DFT results

Al3P2As (Cm)
functional: MACE-MPA-0 (machine-learned potential)
lowest optical-branch frequency at the BZ center (negative for an imaginary mode): 83.58 cm-1

ScInGaN3 (P3m1), +2.25% strain along the [1-100] axis, no transverse cell relaxation
functional: PBE
lowest optical-branch frequency at the BZ center (negative for an imaginary mode): 89.71 cm-1

In8PAs7 (Pm)
functional: PET-OMAD-S (machine-learned potential)
lowest optical-branch frequency at the BZ center (negative for an imaginary mode): 35.83 cm-1

NaLi2F3 (I4/mmm)
functional: PBE
lowest optical-branch frequency at the BZ center (negative for an imaginary mode): -88.07 cm-1

WC-type CrC, biaxial ε∥ = -1%, (0001) plane
functional: MACE-MPA-0 (machine-learned potential)
lowest optical-branch frequency at the BZ center (negative for an imaginary mode): 397.5 cm-1

TiCu (P-6m2)
functional: PBEsol
lowest optical-branch frequency at the BZ center (negative for an imaginary mode): 120.2 cm-1

GaS, sheet
functional: revPBE+D3(BJ)
lowest optical-branch frequency at the BZ center (negative for an imaginary mode): 66.50 cm-1

Sn2GeSe6 (P-31m), external pressure of 4.5 GPa
functional: SevenNet-0+D3(BJ) (machine-learned potential)
lowest optical-branch frequency at the BZ center (negative for an imaginary mode): 32.90 cm-1

Ca2PbBr6 (P-3m1)
functional: SevenNet-0 (machine-learned potential)
lowest optical-branch frequency at the BZ center (negative for an imaginary mode): 29.09 cm-1

BAlN2 (P-4m2)
functional: PBE
lowest optical-branch frequency at the BZ center (negative for an imaginary mode): 425.7 cm-1
mean high-frequency relative permittivity: 4.825

CuZn2O3 (Cm)
functional: MACE-MPA-0 (machine-learned potential)
lowest optical-branch frequency at the BZ center (negative for an imaginary mode): 66.99 cm-1

Pb2ZrNbO6 (P4mm)
functional: MACE-MPA-0 (machine-learned potential)
lowest optical-branch frequency at the BZ center (negative for an imaginary mode): 29.11 cm-1

InGaAlP3 (Imm2)
functional: PBE+D3(BJ)
lowest optical-branch frequency at the BZ center (negative for an imaginary mode): 76.57 cm-1

Al2ScN3 (P3m1)
functional: PBEsol
lowest optical-branch frequency at the BZ center (negative for an imaginary mode): 79.19 cm-1
mean high-frequency relative permittivity: 5.532
static refractive index n(0) averaged over directions: 2.352
linear birefringence (e-ray index minus o-ray index): -0.011

LiNbO3-type MgSiO3, ε_[1-100] = -2.4%, uniaxial
functional: MACE-MPA-0 (machine-learned potential)
lowest optical-branch frequency at the BZ center (negative for an imaginary mode): 265.4 cm-1

CsCl-type CaTl (Pm-3m), +2.25% shear strain between [001] and [110]
functional: PET-OMat-S (machine-learned potential)
lowest optical-branch frequency at the BZ center (negative for an imaginary mode): 112.5 cm-1

tetragonal perovskite BaTiO3, biaxial ε∥ = +1%, (110) plane
functional: PBE
lowest optical-branch frequency at the BZ center (negative for an imaginary mode): -150.7 cm-1

In3ScAl2N6 (P31m)
functional: PBE
lowest optical-branch frequency at the BZ center (negative for an imaginary mode): 129.7 cm-1

rock-salt HfC, under biaxial strain of +2% in the (001) plane, other dimensions fixed
functional: PBEsol
lowest optical-branch frequency at the BZ center (negative for an imaginary mode): 393.5 cm-1

anatase TiO2, biaxial ε∥ = +1%, (001) plane
functional: PBEsol+D3(BJ)
lowest optical-branch frequency at the BZ center (negative for an imaginary mode): 126.0 cm-1
mean high-frequency relative permittivity: 6.694
static refractive index n(0) averaged over directions: 2.587
linear birefringence (e-ray index minus o-ray index): -0.109
measured: unstrained TiO2 (anatase, I41/amd): electronic permittivity 6.25 (single crystal, from square of refractive index), refractive index 2.554 (at 589 nm), size of the birefringence 0.07 (single crystal, at 589 nm)

Ge7C (Cm)
functional: PET-OMat-S (machine-learned potential)
lowest optical-branch frequency at the BZ center (negative for an imaginary mode): 61.65 cm-1

Mg5ZnO6 (P2/m), under +1.5% shear between [001] and [100]
functional: PBE
lowest optical-branch frequency at the BZ center (negative for an imaginary mode): 141.6 cm-1
mean high-frequency relative permittivity: 3.454
static refractive index n(0) averaged over directions: 1.859

Ag2In3 (C2/m)
functional: PBEsol
lowest optical-branch frequency at the BZ center (negative for an imaginary mode): 33.89 cm-1

PtPdSi2 (Pmn21)
functional: PET-OMat-S (machine-learned potential)
lowest optical-branch frequency at the BZ center (negative for an imaginary mode): 45.40 cm-1

cinnabar CdTe (P3221), on the lattice of HgTe
functional: PET-OMAD-S (machine-learned potential)
remark: doubtful
lowest optical-branch frequency at the BZ center (negative for an imaginary mode): 13.20 cm-1

Pb2CuWSe6 (I4/m)
functional: PET-MAD-S 1.6 (machine-learned potential)
lowest optical-branch frequency at the BZ center (negative for an imaginary mode): -77.56 cm-1

CaGa2P2 (P63/mmc), external pressure of 2 GPa
functional: PBE
lowest optical-branch frequency at the BZ center (negative for an imaginary mode): 54.26 cm-1

In2HfNbSi2 (P-3m1)
functional: SevenNet-0 (machine-learned potential)
lowest optical-branch frequency at the BZ center (negative for an imaginary mode): -38.85 cm-1

H4PF (P63mc)
functional: PBE
lowest optical-branch frequency at the BZ center (negative for an imaginary mode): 32.53 cm-1
mean high-frequency relative permittivity: 2.078
static refractive index n(0) averaged over directions: 1.442
linear birefringence (e-ray index minus o-ray index): -0.001

SnWO5 (Pmc21)
functional: PBE
lowest optical-branch frequency at the BZ center (negative for an imaginary mode): -26.38 cm-1

WZ InAs
functional: LDA
lowest optical-branch frequency at the BZ center (negative for an imaginary mode): 37.42 cm-1

Al3AsSb2 (P3m1), under biaxial strain of +3% in the (11-20) plane, other dimensions fixed
functional: LDA
lowest optical-branch frequency at the BZ center (negative for an imaginary mode): 51.35 cm-1